When the RaGaAs(11-20) surface (space group P3m1) (13.1 Å film) is calculated with HISS (remark: doubtful: it includes the strain energy of another functional's geometry), the surface energy is 0.38 J/m².

We ran r²SCAN on the Ca₃Zn₂Ga(110) surface (space group P4/mmm) (5.1 Å film) and found that its surface energy is 0.69 J/m².

We ran HSE on the Pd₂Au₆Al(100) surface (space group C2/m) (7.0 Å film) (remark: doubtful: it includes the strain energy of another functional's geometry) and found that its surface energy is 0.89 J/m².

When the MgLaSn(100) surface (space group I4/mmm) (9.1 Å film) is calculated with r2SCAN+SOC, the surface energy is 1.07 J/m².

We ran r2SCAN+SOC on the (101) surface of Ru2ZnAl3 (space group P4/mmm) (11.7 Å film) and found that its surface energy is 2.43 J/m².

When the In₃Se₂(10-11) surface (space group R-3m) (7.0 Å film) is calculated with GGA-PBEsol, the surface energy is 0.54 J/m².

We ran vdW-DF-C09 on the Y₄IrAg₃(110) surface (space group P4/mmm) (4.9 Å film) (remark: doubtful: it includes the strain energy of another functional's geometry) and found that its surface energy is 1.37 J/m².

When the Ta₅Ru(110) surface (space group P4/mmm) (11.3 Å film) is calculated with MS-PBEl (remark: doubtful: it includes the strain energy of another functional's geometry), the surface energy is 2.70 J/m².

We ran PET-OMat-S (machine-learned potential) on the Pb₂CdSSe₂(010) surface (space group Imm2) (8.9 Å film) and found that its surface energy is 0.19 J/m².

We ran HSE on the (101) surface of Ta4VMn5 (space group P4/mmm) (8.8 Å film) (remark: doubtful: it includes the strain energy of another functional's geometry) and found that its surface energy is 3.92 J/m².

We ran mBEEF on the pyrite PdN₂(001) surface (space group Pa-3) (9.7 Å film) (remark: doubtful: it includes the strain energy of another functional's geometry) and found that its surface energy is -1.43 J/m².

When the Ba₂AgO₄(001) surface (space group I4/mmm) (19.3 Å film) is calculated with HSE (remark: doubtful: it includes the strain energy of another functional's geometry), the surface energy is 0.45 J/m².